Relaxed structures from a DFT study of HfCp(NMe2)3 adsorbed on bare Ti(0001)

They can include metastable forms and reference structures, such as a clean host or a free molecule. Learned potentials proposed many of the starting structures, and made any amorphous part.

A slab (C11H23HfN3Ti64, net moment 7.9 μB), relaxed in r2SCAN+rVV10 with the first 32 atoms held:
102
Lattice="11.7103 0 0 -5.8552 10.1414 0 0 0 31" pbc="T T F"
Ti 0 1.69 5
Ti 2.928 1.69 5
Ti 5.855 1.69 5
Ti 8.783 1.69 5
Ti -1.464 4.226 5
Ti 1.464 4.226 5
Ti 4.391 4.226 5
Ti 7.319 4.226 5
Ti -2.928 6.761 5
Ti 0 6.761 5
Ti 2.928 6.761 5
Ti 5.855 6.761 5
Ti -4.391 9.296 5
Ti -1.464 9.296 5
Ti 1.464 9.296 5
Ti 4.391 9.296 5
Ti 1.464 0.845 7.313
Ti 4.391 0.845 7.313
Ti 7.319 0.845 7.313
Ti 10.246 0.845 7.313
Ti 0 3.381 7.313
Ti 2.928 3.381 7.313
Ti 5.855 3.381 7.313
Ti 8.783 3.381 7.313
Ti -1.464 5.916 7.313
Ti 1.464 5.916 7.313
Ti 4.391 5.916 7.313
Ti 7.319 5.916 7.313
Ti -2.928 8.451 7.313
Ti 0 8.451 7.313
Ti 2.928 8.451 7.313
Ti 5.855 8.451 7.313
Ti -1.547 4.262 9.594
Ti 1.641 4.335 9.639
Ti -0.024 1.603 9.726
Ti 8.768 1.571 9.745
Ti 7.207 4.31 9.689
Ti -1.471 9.204 9.705
Ti 2.82 1.744 9.778
Ti 5.972 1.702 9.751
Ti 4.368 4.102 9.776
Ti 0.015 6.612 9.806
Ti -2.978 6.729 9.802
Ti 5.938 6.758 9.771
Ti 2.907 6.852 9.765
Ti 1.439 9.327 9.817
Ti 4.398 9.303 9.772
Ti -4.335 9.361 9.76
Ti 0.087 3.605 11.623
Ti 8.683 3.295 11.711
Ti 4.402 0.803 11.782
Ti 4.42 5.892 11.847
Ti -2.952 8.427 11.945
Ti -0.027 8.362 11.913
Ti 5.893 8.446 11.906
Ti 5.894 3.326 11.95
Ti -1.484 5.809 11.977
Ti 1.599 5.86 12.039
Ti 2.971 8.509 11.984
Ti 1.373 0.896 12.118
Ti 10.324 0.915 12.083
Ti 2.806 3.337 12.084
Ti 7.372 5.784 12.177
H -1.375 2.768 12.349
Ti 7.308 0.897 12.38
C -1.084 2.949 13.537
C -0.384 4.31 13.534
C 1.125 4.047 13.611
H 1.518 9.322 13.551
C -0.014 1.846 13.733
C 1.349 2.546 13.722
H -0.792 5.083 14.204
H -3.488 6.079 14.189
H 1.653 4.684 14.33
H 6.414 5.811 14.267
N 7.161 1.106 14.532
H 2.007 2.235 14.542
H -0.173 1.235 14.627
Hf 8.536 2.803 14.609
C 1.663 9.86 14.601
H 5.072 0.744 14.789
C 7.378 5.765 14.847
H 2.698 9.669 14.887
H 5.585 2.42 15.015
C 5.873 1.38 15.19
H 0.975 9.268 15.211
N 7.633 4.481 15.436
H 7.296 6.565 15.595
H -1.234 3.767 16.174
H 5.946 1.211 16.273
N 9.319 2.003 16.325
H 5.896 4.445 16.666
C 6.992 4.374 16.74
C -1.36 2.894 16.827
H 8.21 0.337 16.946
H -0.378 2.4 16.882
H 7.235 3.416 17.205
H 9.935 0.247 17.337
C 9.074 0.928 17.25
H 7.325 5.173 17.418
H -1.607 3.275 17.83
H 8.871 1.313 18.262
